{"compound": "amorphous InGaZnO4 of low density (5.24 g/cm³)", "system": "Zn atom (neighbours O at 1.88 and 1.89 Å; H at 1.56 Å; nearest metal Zn at 2.93 Å; 1.56 Å from the defect) at an O vacancy with one H 2.5 Å away (charge 0; as H on metal; the missing O was bonded to 1 Ga and 2 Zn; the metals nearest to the vacant site are Ga at 1.7 Å, Zn at 1.8 Å, Zn at 2.2 Å, Ga at 3.5 Å and Zn at 3.6 Å)", "method": "HSE06 on r2SCAN geometries", "remark": "a learned potential made the glass; this form is never the stable one in HSE06", "s-channel spin population in the atom's projector augmented-wave sphere [electrons]": -0.002, "p-orbital spin population in the atom's PAW sphere [electrons]": 0.006, "on-site d spin population (PAW sphere) [electrons]": 0.007}